DFT results

Formula, Space group, System, Functional, Remark, Result
wurtzite AlN, -, "Os incorporated on the Al sublattice (OsAl), total magnetization (μB): 1 for q = +2, 0 for q = +1", DD-r2SCAN, such values missed their lab check, luminescence band width at 0 K for capture of an electron by the defect with charge +2 0.50 eV; emission linewidth at 0 K for hole capture by the +1 charge state 0.47 eV
3C-GaP, -, "P interstitial (P_i), total magnetization (μB): 1 for q = 0, 0 for q = -1", HISS, such values missed their lab check, emission linewidth at 0 K for hole capture by the -1 charge state 0.13 eV
HfZrO4, Pc, "Fe incorporated on the Hf sublattice (FeHf), total magnetic moment 4 μB for q = +2 and 5 μB for q = +1, metastable configuration at q = +1", HSE06, the same atoms are lower as another defect; a lower electronic state was found; such values missed their lab check, luminescence band width at 0 K for capture of an electron by the defect with charge +2 0.57 eV
diamond cubic Si, Fd-3m, "C interstitial defect next to substitutional Al (C_i–Al_Si), total magnetic moment 0 μB for q = +1 and 1 μB for q = 0, metastable configuration at q = 0", r2SCAN, it has rearranged away from the named sites; the same atoms are lower as another defect; such values missed their lab check, luminescence band width at 0 K for capture of an electron by the defect with charge +1 0.08 eV; emission linewidth at 0 K for hole capture by the 0 charge state 0.07 eV
zinc blende SiGe, F-43m, "O interstitial defect next to the Ge vacancy (O_i–V_Ge), ordered compound, not a random alloy, M_tot(q = -1) = 1 μB, M_tot(q = -2) = 0 μB", DD-r2SCAN, the same atoms are lower as another defect; such values missed their lab check, emission linewidth at 0 K for hole capture by the -2 charge state 0.11 eV
m-ZrO2, -, "Ti incorporated on the Zr sublattice (TiZr), total magnetization (μB): 1 for q = -1, 2 for q = -2", HSE06, the host also self-traps holes; such values missed their lab check, emission linewidth at 0 K for hole capture by the -2 charge state 0.56 eV
zinc-blende GaAs, F-43m, "Cl on As's site, net spin 0 μB at charge +2 and 1 μB at charge +1", HSE06, one charge is never the lowest (negative U); such values missed their lab check, emission linewidth at 0 K for hole capture by the +1 charge state 0.22 eV
alpha-quartz SiO2, P3221, "P on Si's site next to a vacancy of Si, net spin 1 μB at charge -2 and 0 μB at charge -3, in a metastable form at charge -2", DD-r2SCAN, one charge is never the lowest (negative U); an unsure charge correction; such values missed their lab check, luminescence band width at 0 K for capture of an electron by the defect with charge -2 0.61 eV; emission linewidth at 0 K for hole capture by the -3 charge state 0.62 eV
hexagonal GaN, -, "Mg incorporated on the Ga sublattice next to Li incorporated on the Ga sublattice (MgGa–LiGa), total magnetic moment 1 μB for q = 0 and 2 μB for q = -1, metastable configuration at q = 0", HISS, may be a broken-symmetry spin state; such values missed their lab check, luminescence band width at 0 K for capture of an electron by the defect with charge 0 0.48 eV
cubic diamond (C), -, "substitutional W (WC), total magnetization (μB): 0 for q = -2, 1 for q = -3", HISS, an unsure charge correction; such values missed their lab check, emission linewidth at 0 K for hole capture by the -3 charge state 0.09 eV
alpha-Al2O3, -, "N incorporated on the O sublattice (NO), total magnetization (μB): 0 for q = +3, 1 for q = +2", DD-r2SCAN, it has rearranged away from the named sites; a lower electronic state was found; such values missed their lab check, luminescence band width at 0 K for capture of an electron by the defect with charge +3 1.22 eV
β-Ga2O3, C2/m, "Co on Ga's site, on the Ga site with 6 O neighbours at a mean 2.00 Å, net spin 1 μB at charge +1 and 0 μB at charge 0", DD-r2SCAN, the spin is unsure; a lower electronic state was found; the host also self-traps holes; such values missed their lab check, emission linewidth at 0 K for hole capture by the 0 charge state 0.49 eV